{"formula": "Gd₂InPd₂", "sg": "P4/mbm", "xc": "r²SCAN", "formation enthalpy [eV atom⁻¹]": -0.9}
{"formula": "As₄BeMgSi₂", "sg": "I4̄", "xc": "r²SCAN", "elastic modulus c16 [GPa]": -0.1}
{"formula": "TiNb4Sn", "sg": "Cmmm", "xc": "r²SCAN", "density of states at the Fermi level with spin-orbit coupling [per eV per atom]": 0.67}
{"formula": "BaInPt₂", "sg": "R3̄m", "xc": "r²SCAN", "bulk modulus B [GPa]": 64}